| formula | system | theory | remark | result |
|---|---|---|---|---|
| amorphous Si3N4 with 4.3 × 10¹⁴ F/cm² and 4.3 × 10¹⁴ NH/cm² | etch step (*N)2(*NH)SiF + HF(g) + HF(g) → (*N)2SiF2···*NH2 + HF(g) (HF adding across the Si-N back bond (to *NH), with a second HF as the proton's relay), at the Si initially bonded to F (1.59 Å) and three N (1.69, 1.80 and 1.84 Å), 1.16 nm² cell | HSE06-D3(BJ)//r2SCAN+rVV10 | one patch of a glass that a learned potential made; one site of one small amorphous model; the surface is metastable, as it has a lower form | calculated gap of the thin slab with its surface states (before the step) 4.97 eV; highest occupied level of the slab (before the step, relative to vacuum) -6.93 eV; lowest unoccupied level of the slab (before the step, relative to vacuum) -1.96 eV |
| α-cristobalite SiO2(101) with 4.9 single silanols per nm² | reaction O-SiH2(NHtBu)* + NH3 → O-SiH(NH2)(NHtBu)* + H2 (co-reactant's ligand exchange; following O-H* + SiH2(NHtBu)2 → O-SiH2(NHtBu)* + tBuNH2; the grafted Si is bonded to one O of the surface), 1.63 nm² cell | r2SCAN+rVV10 | - | calculated gap of the thin slab with its surface states (before the step) 5.27 eV; calculated gap of the thin slab with its surface states (at the transition state) 5.42 eV |